DFT results

## HfGeZrTiO₈ [C2, monoclinic], neutral V_O (next to 1 Ge), 24-atom cell
DFT (r2SCAN) results
largest shift of a host atom: 0.345 Å

## Al₄HfBa [R3m, rhombohedral], neutral Baᵢ, under +1% of biaxial strain in the (111) plane, 24-atom cell
DFT (PBE) results
largest shift of a host atom: 1.717 Å

## yttrium tantalate [I4̄m2, tetragonal], neutral V_O (next to 2 Ta), 30-atom cell
DFT (r2SCAN) results
largest shift of a host atom: 0.115 Å

## wurtzite GaN [P63mc], neutral N interstitial, 36-atom cell
DFT (PBEsol) results
largest shift of a host atom: 0.760 Å

## PdPtTe2 [R3m], neutral Pd interstitial, 28-atom cell
rev-vdW-DF2 results
largest shift of a host atom: 0.141 Å

## AlHf₆SiC₄ [P6̄m2, hexagonal], neutral Siᵢ, 36-atom cell
DFT (PBE) results
largest shift of a host atom: 0.477 Å

## magnesium silicon arsenide [R3̄m, rhombohedral], neutral Liᵢ, 52-atom cell
DFT (PBEsol) results
largest shift of a host atom: 0.312 Å

## orthorhombic platinum silicide, neutral Siᵢ, 32-atom cell
DFT (PBEsol) results
largest shift of a host atom: 0.378 Å

## SnCdF₆ [R3̄, rhombohedral], neutral Cuᵢ, 32-atom cell
DFT (PBE) results
largest shift of a host atom: 0.140 Å

## MnMg₁₄Ca [Amm2, orthorhombic], neutral Cᵢ, 32-atom cell
DFT (PBEsol) results
largest shift of a host atom: 0.290 Å

## BaNa2S2 [P-3m1], neutral S interstitial, 30-atom cell
DFT (PBEsol) results
largest shift of a host atom: 1.049 Å

## L12 NiFe₃, neutral Oᵢ, 32-atom cell
DFT (PBEsol) results
largest shift of a host atom: 0.142 Å

## Ta2V3Mn [R-3m], neutral V vacancy, 24-atom cell
DFT (PBEsol) results
largest shift of a host atom: 0.132 Å

## ζ-Fe2N-type ditungsten carbide, neutral Nᵢ, 24-atom cell
DFT (PBE) results
largest shift of a host atom: 0.151 Å

## Hf3Zr2N5 [R-3m], neutral H interstitial, 30-atom cell
DFT (r2SCAN) results
largest shift of a host atom: 0.165 Å

## NbWSe4 [P-6m2], neutral H interstitial, 24-atom cell
rVV10 results
largest shift of a host atom: 0.057 Å

## Al₄NiTi [Amm2, orthorhombic], neutral Cᵢ, 36-atom cell
DFT (PBEsol) results
largest shift of a host atom: 0.122 Å

## TiZrSe₄ [P2/m, monoclinic], neutral Zrᵢ, under +2.4% of biaxial strain in the (100) plane, 24-atom cell
PBE+D3(BJ) results
largest shift of a host atom: 0.171 Å

## SnGe₃Se₂Te₂ [Pm, monoclinic], neutral Liᵢ, 32-atom cell
rVV10 results
largest shift of a host atom: 0.666 Å

## Bi₆Te₅Se [P3m1, trigonal], neutral Nᵢ, 36-atom cell
PBE+D3(BJ) results
largest shift of a host atom: 0.621 Å

## wurtzite beryllium oxide, neutral Oᵢ, under +2.4% of biaxial strain in the (0001) plane, 36-atom cell
DFT (PBE) results
largest shift of a host atom: 0.692 Å

## ilmenite-type MnMgO₃, neutral Mnᵢ, 40-atom cell
DFT (PBEsol) results
largest shift of a host atom: 0.190 Å

## yttrium oxyselenide [P3̄m1, trigonal], neutral Cuᵢ, 30-atom cell
DFT (PBE) results
largest shift of a host atom: 0.225 Å

## silica [C2, monoclinic], neutral Oᵢ, 24-atom cell
DFT (PBEsol) results
largest shift of a host atom: 1.079 Å